DFT results

Formula  Symmetry  System  Method  Remark  Result  experimental value
copper (Cu)  Fm-3m, cubic  (501)-oriented surface, vicinal to (100), no surface reconstruction  PBEsol  not checked against measurements  work function Φ 4.51 eV  Cu (Fm-3m): work function 4.4 eV (solid, thermionic emission)
amorphous oxide of In and Zn in the atomic ratio 5:1  -  In atom (bonded to 5 O; to 6 O without the defect; 2.80 Å from the defect) at an O vacancy (charge +2; the missing O was bonded to 4 In and 1 Zn; nearest metals Zn at 2.2 Å, In at 2.5 Å, In at 2.6 Å, In at 2.7 Å and In at 2.8 Å)  r2SCAN  not checked against measurements; a learned potential made the glass; without the cell's charged background, about 0.2 eV higher per unit of positive charge; with the core hole its sign may differ  ΔE_B(In 1s, initial state) with respect to the pristine-film In average 0.48 eV; initial-state In 1s core-level shift (CLS) from the same atom's binding energy in the pristine structure 0.21 eV  -
Si(100)-(2×1) slab fully H-capped at the dimers, one H per dimer atom  -  etch step H2O2(g) → H2O (near the surface, with no covalent bond to it) + O (on its neighbour Si and a further Si), with the surface's Si-Si parted (the first reaction of H2O2 near the Si-Si back bond of (*Si)2(*SiH)SiH), 1.18 nm^2 surface supercell  transition-state theory on HSE06-D3(BJ)//r²SCAN+rVV10 with a CCSD(T) cluster correction  r2SCAN+rVV10 missed its lab check on barriers; another bond may react more easily  log10 of the rate of passing over the activation barrier in s⁻¹ per available site, gas reactant at 1 Torr, 25 °C -12.5; log10 of the rate of passing over the activation barrier in s⁻¹ per available site, gas reactant at 1 Torr, 250 °C -6.3; log10 of the rate of passing over the activation barrier in s⁻¹ per available site, gas reactant at 1 Torr, 600 °C -2.7; log10 k_ads→TS (s⁻¹) at 25 °C, adsorbed state as reactant -6.1; log10 k_ads→TS (s⁻¹) at 250 °C, adsorbed state as reactant 1.6  -
a 4-atom Au cluster on bare β-Si3N4(0001)  -  lowest flat-lying form  r²SCAN+rVV10  the surface is metastable, as it has a lower form; the flat form isn't level  shortest intracluster Au–Au distance 2.65 angstrom; minimum distance to surface N atoms 2.10 angstrom; cluster net charge from Bader analysis -0.80 e; Σm_Hirshfeld over the cluster atoms (spin only) 0.0 Bohr magnetons; cluster–substrate binding energy excluding the relaxation of the detached cluster (positive = bound) 9.02 eV  -
diamond-cubic germanium  Fd-3m, cubic  N_Ge–V_Ge center, spin magnetic moments of 1 and 0 μB in charge states 0 and -1, respectively  DD-r²SCAN  the spin is unsure; a lower electronic state was found; depends on the cell's size; from an extrapolated curve; such barriers missed their lab check, and real ones can be far lower  classical barrier to hole trapping by the defect in charge state -1, from configuration-coordinate curves 0.05 eV  -
the gas-phase dissociation HfCl3(OCH2CF3)⁺ (rearranged) → HfCl2(OCH2CF3) + Cl⁺  -  -  ωB97M-V//ωB97X-D3(BJ)  not checked against measurements  ΔE_diss(0 K) 7.59 eV  -
an isolated pair of neutral Cs and Re atoms  -  lowest electronic state found  scalar-relativistic r²SCAN  -  HOMO energy at 1.5 Å -3.97 eV; HOMO energy at 1.6 Å -3.83 eV; HOMO energy at 1.8 Å -3.99 eV; HOMO energy at 2 Å -3.81 eV; HOMO energy at 2.2 Å -3.54 eV; HOMO energy at 2.4 Å -3.27 eV  -
bare ruthenium(0001)  -  tetrakis(dimethylamido)hafnium adsorbed on a full inhibitor layer of C6H6 (bound by C6H6 → C6H6*; 2.5 per nm²), less one molecule per cell,, at a gas pressure of 10 Pa, in a 1.57 nm² simulation cell  transition-state theory on rev-vdW-DF2//r²SCAN+rVV10  not checked against measurements; the inhibitors move aside, over an unknown barrier; with estimated vibrations  lg θ_eq for molecular adsorption at 250 °C, with no reactions considered -12.2  -
Pt  Fm-3m  Ca on Pt's site at the top of the slip by 1/6[11-2] on (111)  r2SCAN  not checked against measurements  segregation energy at the site closest to the fault plane (negative = bound) -0.220 eV; Δγ per 1% of sites (dilute random solution estimate) -16.0 mJ/m²  -
the 180° domain wall on (21-30) in wurtzite Al0.750Sc0.250N  -  an IDB* with a kink every 2½ cells, whose step moves those kinks, one random arrangement of 216 sites  LDA on r²SCAN+rVV10 geometries  not checked against measurements  domain wall energy per unit area 231 mJ/m²  -
low-density amorphous structure of InGaZnO4 at 4.75 grams per cubic centimetre  -  Zn atom (bonded to 4 O at 1.85 to 2.03 Å), quenched structure 7, no defects  LAK on r²SCAN geometries  such values missed their lab check; a learned potential made the glass  C_Q(⁶⁷Zn) -28.7 MHz  -
the gas-phase abstraction AlCl3 + SiH3 → AlCl2 + SiH3Cl  -  -  PW6B95-D3(BJ)//ωB97X-D3(BJ)  the same calculation in ωB97M-V missed its lab check on activation energies; the saddle lies below the separated products  activation enthalpy at 298 K relative to the separated reactants on the doublet surface 10.2 kJ/mol  -
the gas-phase protolysis PtCl2(CO)2 + HCOOH → Pt(HCOO)Cl(CO)2 + HCl  -  -  transition-state theory with Eckart tunneling on PW6B95-D3(BJ)//ωB97X-D3(BJ)  the same calculation in ωB97M-V missed its lab check on rates  log10 k at 100 °C (high-pressure limit, k in cm³ molecule⁻¹ s⁻¹) -21.6; log10 k at 200 °C (high-pressure limit, k in cm³ molecule⁻¹ s⁻¹) -20.2; log10 k at 300 °C (high-pressure limit, k in cm³ molecule⁻¹ s⁻¹) -19.3; log10 k at 400 °C (high-pressure limit, k in cm³ molecule⁻¹ s⁻¹) -18.6  -
two-atom system of uncharged Cl and Ca in free space  -  lowest potential curve found, separated-atom asymptote set to zero  scalar-relativistic r²SCAN  not checked against measurements  pair potential V(r) at r = 1 Å 83.78 eV; pair potential V(r) at r = 1.1 Å 55.72 eV; pair potential V(r) at r = 1.2 Å 38.48 eV; pair potential V(r) at r = 1.3 Å 26.69 eV; pair potential V(r) at r = 1.4 Å 17.43 eV; pair potential V(r) at r = 1.5 Å 10.72 eV  -
amorphous Si52N56H16 (a model of Si-rich SiN:H at 13 at.% H concentration)  -  reaction Si-N + HF → Si-F + H-N of one molecule with one Si-N bond, at one 1.71 Å bond picked as typical, with the attacked Si bonded to 1 H and 3 N, and the leaving N to 3 Si at angles of 115° and 118° to the bond, in the product  r²SCAN+rVV10  the glass is a bond-switching model; the attacked bond doesn't fully break  r(Si_attacked–N_leaving) 1.89 angstrom; distance from the molecule-derived F to the attacked Si site 1.75 angstrom; internuclear distance r from the transferred H to the F of the attacking molecule 2.11 angstrom; distance between the leaving N and the transferred H 1.03 angstrom  -
Pca2₁ Hf0.5Zr0.5O2 with 3.12% Te on the cation sites  -  fully relaxed, one Zr16Hf15TeO64 SQS, lowest unconstrained polarization switching pathway found for 32 f.u.  r2SCAN  not checked against measurements  activation barrier for ferroelectric switching 62.4 meV per formula unit  -
centrosymmetric orthorhombic (Pbcn) HfO2 with Y dopants on 6.25% and Nb dopants on 6.25% of the metal sites  -  fully relaxed Hf28Y2Nb2O64 supercell, one special quasi-random structure  r2SCAN  not checked against measurements  min(a_pc, b_pc, c_pc) 4.922 angstrom; intermediate pseudo-cubic cell parameter 5.228 angstrom; longest edge of the pseudocubic cell 5.747 angstrom  -
two-atom system of uncharged Cr and Zr in free space  -  lowest potential curve found, separated-atom asymptote set to zero  scalar-relativistic Hartree-Fock  not checked against measurements  pair potential V(r) at r = 0.6 Å 909.0 eV; pair potential V(r) at r = 0.7 Å 533.0 eV; pair potential V(r) at r = 0.8 Å 306.2 eV; pair potential V(r) at r = 0.9 Å 180.3 eV; pair potential V(r) at r = 1 Å 109.5 eV; pair potential V(r) at r = 1.1 Å 68.76 eV  -
Al(hfac)(CH3) adsorbed on Rh(211)  -  hfac: hexafluoroacetylacetonate  rev-vdW-DF2  this method missed its lab check  reaction energy of formation from solid aluminum and the gases CH4, H2O, HF and H2 5.29 eV  -
gas-phase dissociative electron attachment e⁻ + Mo(allyl)2 → Mo(allyl) + allyl⁻  -  -  r²SCAN-D4//ωB97X-D3(BJ)  not checked against measurements; a ground state's spin is unsure  0 K thermochemical limit for the reaction 2.70 eV  -
calcium monosilicide (CaSi)  Cmcm, orthorhombic  Si_i  RPBE + dilute-defect thermodynamics  not checked against measurements  low-temperature effective formation energy at exact stoichiometry 2.38 eV  -
a free-standing (001) film of 6 cation layers cut from β (C2/m) Ga2O3  -  indexed on a 12.2 × 3.0 × 5.8 Å cell, 2×1 cell, with 5 H2O taken up on each face per 37 Å² cell  r²SCAN+rVV10  not checked against measurements  relative change in interlayer spacing from the bulk value for cation layers 1 and 2 (layer 1 at the surface, mean of the two faces) 0.2 %; relative change in interlayer spacing from the bulk value for cation layers 2 and 3 (layer 1 at the surface, mean of the two faces) 0.0 %; relative change in interlayer spacing from the bulk value for cation layers 3 and 4 (layer 1 at the surface, mean of the two faces) -0.2 %  -
the reaction HN(CH3)2* → N(CH3)2* + H* on Si-terminated Mo3Si(110)  -  -  r²SCAN+rVV10//rev-vdW-DF2  not checked against measurements  ΔE_r (each adsorbed species calculated separately) 0.25 eV  -
initially bare Si0.5Ge0.5(100), with buckled dimers (p(2×2)), after adsorbing 6.5 HF per nm²  -  removal of one surface atom as SiF3(g), 1.23 nm^2 surface supercell  rev-vdW-DF2//r²SCAN+rVV10  not checked against measurements; a rebuilt layer, which a real surface needn't reach; an upper bound; one random arrangement of the alloy  ΔE_removal at the most favorable site found, with any ligands drawn from the surface 2.59 eV  -
amorphous SiO2 with 4.1 OH per nm²  -  etch step (*O)SiF3 + HF(g) → *OH + SiF4(g) (HF breaking the last Si-O back bond; once the site has reacted with 2 HF), at a site where one Si atom starts bonded to F at 1.56, F at 1.57, F at 1.57, O at 1.60 Å, 1.45 nm² cell  r²SCAN+rVV10  not checked against measurements; one patch of a glass that a learned potential made; one site of one small amorphous model; the surface is metastable, as it has a lower form  adsorption energy of the reactant in the initial state, negative when bound -0.55 eV; ΔE_r from isolated reactants to desorbed products -0.02 eV; reaction energy from the separated reactants to the separated products, at the best site found -0.21 eV; final-state energy before desorption, relative to the separated reactants -0.43 eV  -
beryllia (BeO)  P63mc, hexagonal  γ-line for a rigid shift of 1/3[2-1-10] on the (0001) plane, shuffle-set slip  PBEsol on r²SCAN geometries  not checked against measurements  unstable stacking fault energy γ_usf with relaxation only normal to the slip plane 2721 mJ/m²  -
gas-phase dissociative ionization e⁻ + TeH(SiMe3) → Te(SiMe3)⁺ + H + 2 e⁻  -  -  PBE0-D3(BJ)//ωB97X-D3(BJ)  not checked against measurements  0 K thermochemical limit for the reaction 10.56 eV  -
wurtzite GaN  P63mc  P on N's site next to a vacancy of N, charge -1, atom: P with 4 Ga at 2.22 to 2.29 Å, part of the defect  PBEsol ΔSCF on r²SCAN geometries  such values missed their lab check, which had only other elements  P 2p core-level binding energy shift relative to substitutional P on the Ga site in charge state +2 -5.95 eV  -
Hf0.5Zr0.5O2 with the monoclinic P21/c structure, Co acceptors on 9.38% of the cation sublattice, O-site vacancies (4.69%) providing charge compensation  -  fully relaxed Zr15Hf14Co3O61 supercell, one special quasi-random structure  r²SCAN+rVV10  -  effective coordination number (ECN) of O 3.4; average length of bonds to O 2.124 angstrom  -
the gas-phase dissociation Ru(CO)4(NH3) → Ru(CO)3(NH3) + CO  -  -  PBE0-D3(BJ)//ωB97X-D3(BJ)  not checked against measurements  BDE(0 K) 1.27 eV  -
diamond(100)-(2×1), with one H on each dimer atom  -  band of the bend of CH bonded to three C (the higher in wavenumber of 2 such; 24 modes per cell), 1.0 nm² cell  PBEsol  not checked against measurements; rough, from few k-points  I_IR per cell (in-plane, x + y) 28 km/mol  -
reaction Mo(PhEt)2* + O* → Mo(cyclo[C(CHCH3)CHCHCHCHCH])(PhEt)* + OH* on Mo(110) precovered with 4.6 O per nm²  -  1.75 nm² cell, PhEt: ethylbenzene  RPBE//rev-vdW-DF2  the clean surface's cell may differ in width  coverage-induced shift of the transition-state energy from its clean-surface value, both relative to the gas phase 1.00 eV  -